Within LAK on r2SCAN geometries, an In atom (neighbours O at 2.07, 2.10, 2.11, 2.16 and 2.17 Å; nearest metal Zn at 3.01 Å; 4.92 Å from the defect) at an O vacancy (charge +1; the missing O was bonded to 2 In and 1 Ga; nearest metals Ga at 1.7 Å, In at 1.9 Å, In at 2.4 Å, Zn at 3.2 Å and Zn at 3.3 Å) in a-InGaZnO₄ obtained at a quenching rate of 3 K ps⁻¹ (remark: not checked against measurements; a learned potential made the glass; the isotropic part lacks core polarization; this form is never the stable one in HSE06) is found to have a ¹¹⁵In Fermi contact hyperfine coupling of 40.1 MHz, a ¹¹⁵In HFCC (smallest-magnitude principal component) of 35.1 MHz, an intermediate-magnitude principal value of the ¹¹⁵In hyperfine tensor of 36.1 MHz and a ¹¹⁵In HFCC (largest-magnitude principal component) of 49.0 MHz.
An In atom (neighbours O at 2.07, 2.13, 2.14 and 2.26 Å; nearest metal Ga at 2.93 Å; 1.91 Å from the defect) at an O vacancy (charge +1; the missing O was bonded to 2 In and 1 Ga; nearest metals Ga at 1.7 Å, In at 1.9 Å, In at 2.7 Å, Ga at 3.1 Å and Ga at 3.3 Å) in amorphous oxide of In and Ga in the atomic ratio 1:1 was studied in LAK on r2SCAN geometries (remark: not checked against measurements; a learned potential made the glass; the isotropic part lacks core polarization; this form is never the stable one in HSE06), where its ¹¹⁵In Fermi contact hyperfine coupling equals 1506 MHz, its ¹¹⁵In HFCC (smallest-magnitude principal component) equals 1440 MHz, its intermediate-magnitude principal value of the ¹¹⁵In hyperfine tensor equals 1443 MHz and its ¹¹⁵In HFCC (largest-magnitude principal component) equals 1636 MHz.
An In atom (neighbours O at 2.13, 2.16, 2.22, 2.24, 2.25, 2.28 and 2.45 Å; nearest metal Ga at 3.00 Å; 3.58 Å from the defect) at an O vacancy holding one H (charge 0; as H on metal; the missing O was bonded to 3 In and 1 Ga; nearest metals In at 1.8 Å, In at 2.4 Å, Ga at 2.5 Å, In at 3.5 Å and In at 3.6 Å) in amorphous mixed oxide of indium, gallium and zinc in the atomic proportions 2:1:1 was studied in LAK on r2SCAN geometries (remark: not checked against measurements; a learned potential made the glass; the isotropic part lacks core polarization; this form is never the stable one in HSE06), where its ¹¹⁵In Fermi contact hyperfine coupling equals 68.2 MHz, its ¹¹⁵In HFCC (smallest-magnitude principal component) equals 64.5 MHz, its intermediate-magnitude principal value of the ¹¹⁵In hyperfine tensor equals 65.1 MHz and its ¹¹⁵In HFCC (largest-magnitude principal component) equals 75.1 MHz.
An In atom (neighbours O at 2.09, 2.10, 2.13, 2.25, 2.33 and 2.56 Å; nearest metal Zn at 3.21 Å; 3.46 Å from the defect) at interstitial H (charge 0; as H on metal; nearest metals Zn at 1.6 Å, Zn at 2.1 Å, Zn at 2.8 Å, Zn at 3.2 Å and In at 3.3 Å) in amorphous mixed oxide of indium, gallium and zinc in the atomic proportions 1:1:2 was studied in HSE06 on r2SCAN geometries (remark: a learned potential made the glass; the structure isn't a minimum in HSE06; this method's Ga and In couplings were 30 to 70% too small in two measured radicals; the isotropic part lacks core polarization; this form is never the stable one in HSE06), where its ¹¹⁵In Fermi contact hyperfine coupling equals -19.6 MHz, its ¹¹⁵In HFCC (smallest-magnitude principal component) equals -19.3 MHz, its intermediate-magnitude principal value of the ¹¹⁵In hyperfine tensor equals -19.6 MHz and its ¹¹⁵In HFCC (largest-magnitude principal component) equals -19.8 MHz.
Within r2SCAN meta-GGA, an In atom (neighbours O at 2.03, 2.16, 2.28 and 2.40 Å; nearest metal Ga at 3.04 Å; 1.73 Å from the defect) with the most spin in its sphere at an O vacancy holding one H (charge 0; as H on metal; the missing O was bonded to 2 In and 1 Ga; nearest metals In at 1.7 Å, In at 2.0 Å, Ga at 2.2 Å, Zn at 3.4 Å and Zn at 3.5 Å) in amorphous mixed oxide of indium, gallium and zinc in the atomic proportions 1:3:2 (remark: not checked against measurements; a learned potential made the glass; this method's Ga and In couplings were 30 to 70% too small in two measured radicals; the isotropic part lacks core polarization; this form is never the stable one in HSE06) is found to have a ¹¹⁵In Fermi contact hyperfine coupling of 4654 MHz, a ¹¹⁵In HFCC (smallest-magnitude principal component) of 4563 MHz, an intermediate-magnitude principal value of the ¹¹⁵In hyperfine tensor of 4567 MHz and a ¹¹⁵In HFCC (largest-magnitude principal component) of 4833 MHz.